| formula | space group | system | functional | PBEsol energy relative to the mixture of competing phases [meV/atom] |
|---|---|---|---|---|
| Ti$_{2}$Ge$_{3}$Si | C222$_{1}$ | compare: mixture | PBEsol against the same mixture relaxed again | -30 |
| VNb$_{8}$Lu$_{7}$C$_{16}$ | P$\bar{1}$ | compare: mixture | PBEsol against the same mixture relaxed again | 33 |
| Sc$_{6}$GeS$_{5}$ | C2/m | compare: mixture | PBEsol against the same mixture relaxed again | 9 |
| Ni$_{8}$Si | I4/mmm | compare: mixture | PBEsol against the same mixture relaxed again | 19 |
| GaCo$_{4}$Y$_{4}$ | C2/m | compare: mixture | PBEsol against the same mixture relaxed again | -21 |
| Pb2O3 | P21/c | compare: mixture | PBEsol against the same mixture relaxed again | -4 |
| Hf$_{2}$GeN | P6$_{3}$/mmc | compare: mixture | PBEsol against the same mixture relaxed again | 77 |
| Ba2Pd5Au12 | R-3m | compare: mixture | PBEsol against the same mixture relaxed again | 9 |
| Ta4N5 | I4/m | compare: mixture | PBEsol against the same mixture relaxed again | -4 |
| Ba$_{2}$CoP$_{2}$O$_{8}$ | P2$_{1}$/c | compare: mixture | PBEsol against the same mixture relaxed again | 32 |
| Re$_{2}$Mo$_{3}$C | P4$_{1}$32 | compare: mixture | PBEsol against the same mixture relaxed again | 75 |
| Pd$_{2}$MgSb | Fm$\bar{3}$m | compare: mixture | PBEsol against the same mixture relaxed again | 0.0 |